Computed values

cubic Tm2O3 was studied in r2SCAN, where its V_zz at the O nucleus equals 1.49 ×10²¹ V/m², its asymmetry parameter of the electric field gradient at O equals 0.47, its O NQCC (absolute value) equals 0.925 MHz and its position of the highest-frequency peak in the oxygen NQR spectrum equals 0.267 MHz.
Within r2SCAN, Sc4Se5S (C2/m, No. 12) is found to have a V_zz at the S nucleus of -1.99 ×10²¹ V/m², an asymmetry parameter of the electric field gradient at S of 0.32, a S NQCC (absolute value) of 3.35 MHz and a position of the highest-frequency peak in the sulfur NQR spectrum of 1.70 MHz.
Within r2SCAN, PrCr4Al8 intermetallic (I4/mmm, No. 139) is found to have a V_zz at the Cr nucleus of -3.02 ×10²¹ V/m², an asymmetry parameter of the electric field gradient at Cr of 0.48, a Cr NQCC (absolute value) of 11.0 MHz and a position of the highest-frequency peak in the chromium NQR spectrum of 5.69 MHz.
Within r2SCAN, Sr2Au2Ga3 (C2/m) is found to have a V_zz at the Sr nucleus of -3.22 ×10²¹ V/m², an asymmetry parameter of the electric field gradient at Sr of 0.15, a Sr NQCC (absolute value) of 23.8 MHz and a position of the highest-frequency peak in the strontium NQR spectrum of 3.96 MHz.
RbIO2F2 (Pca21, No. 29) was studied in r2SCAN, where its V_zz at the Rb nucleus equals -2.05 ×10²¹ V/m², its asymmetry parameter of the electric field gradient at Rb equals 0.87, its Rb NQCC (absolute value) equals 6.63 MHz, its position of the highest-frequency peak in the rubidium NQR spectrum equals 3.71 MHz, its V_zz at the I nucleus equals -68.0 ×10²¹ V/m² and its asymmetry parameter of the electric field gradient at I equals 0.89.
Within r2SCAN, iron ruthenium zinc nitride (Fe2RuZnN) (P4/mmm, No. 123) is found to have a V_zz at the Fe nucleus of -9.06 ×10²¹ V/m², an asymmetry parameter of the electric field gradient at Fe of 0.41, a V_zz at the Ru nucleus of 1.52 ×10²¹ V/m², an asymmetry parameter of the electric field gradient at Ru of 0.00, a Ru NQCC (absolute value) of 16.9 MHz and a position of the highest-frequency peak in the ruthenium NQR spectrum of 5.07 MHz.
Li2AgIn8 intermetallic (P4/mmm, No. 123) was studied in r2SCAN, where its V_zz at the Li nucleus equals 0.01 ×10²¹ V/m².
Y3RhAg2In3 (P-62m) was studied in r2SCAN, where its V_zz at the In nucleus equals -2.91 ×10²¹ V/m², its asymmetry parameter of the electric field gradient at In equals 0.48, its In NQCC (absolute value) equals 54.3 MHz and its position of the highest-frequency peak in the indium NQR spectrum equals 8.89 MHz.